Computed values

According to r²SCAN, Cu2Te3Zr (space group C2/m) has a density of 6.54 g/cm³, an energy above competing phases of -38 meV/atom and a cohesive energy of 3.99 eV/atom.

According to the study of adsorption in HSE06+D4 (starting from r2SCAN+rVV10's structures), the (10-2) surface of AgHC2O2 (space group P21/c) has an adsorption energy of CO by HSE06+D4 of -0.53 eV.

According to r2SCAN+rVV10, Ag2GeS2Se (space group Cc) has a net magnetic moment of 0.00 μB/atom.

At the r2SCAN+rVV10 level, Ag3NbSe2Te2 (space group Cmm2) shows a shear modulus of 11 GPa and a Young's modulus of 29 GPa.